Simulation summary

## alpha-quartz SiO2 in P3221, Ge on Si's site next to S on O's site, charge +1, spin 1/2, about C1 symmetry, nucleus: S with 1 Si at 2.18 Å and 1 Ge at 2.25 Å, part of the defect and with the most spin
r²SCAN on HSE06 geometries results
quadrupole coupling eQVzz/h of ³³S: -26.8 MHz
net spin on the atom (in its Voronoi cell): 0.781 electrons

## bare monoclinic-phase HfO2 (-111) substrate, N atom (bonded to 2 C and Hf, and to Hf of the surface; N-C 1.46 to 1.48 Å, N-Hf 2.34 Å, N-surface Hf 2.38 Å) of intact adsorbed HfCp(NMe2)3, adsorbate coverage of 0.76 per nm²
PBEsol ΔSCF on r²SCAN+rVV10 geometries results
remark: not checked against measurements
core-level N 1s binding-energy shift (relative to N bonded to 2 C and Hf in gaseous HfCp(NMe2)3, a mean over 3 such atoms): 0.34 eV